Q: What does r²SCAN+rVV10 give for the band of the Si-O stretch of O bonded to Hf and Si (mixed with the motion of the slab's own bonds; one mode per cell) at the reacting site before the step O-H* + O-HfCl3* → (O)2HfCl2* + HCl (earlier: HfCl4 binds at O-H and loses Cl as HCl) on amorphous SiO2 with 4.1 OH per nm² (1.5 nm² cell) (remark: such values missed their lab check in r2SCAN+rVV10; one small patch, and a learned potential made the glass)?
A: The harmonic vibrational frequency is 1080 cm^-1 and the ω_harm (D in place of H) is 1082 cm^-1.

Q: What does PBEsol give for HfO2 (polar orthorhombic, Pca2_1) with Y on 6.25% of cation sites and O-site vacancies of which 1.56% of O sites are compensating and 1.56% uncompensated (σ = 0, single SQS configuration, Hf30Y2O62) (remark: not checked against measurements)?
A: The one third of the trace of the static dielectric tensor at fixed strain is 22.5, the average high-frequency dielectric constant ε_∞ is 5.29, the static dielectric tensor component ε_11 at fixed strain, with 1 along the long axis a is 19.9, the static dielectric constant along b at fixed strain is 24.4 and the static dielectric tensor component ε_33 at fixed strain, with 3 along the polar axis c is 23.2.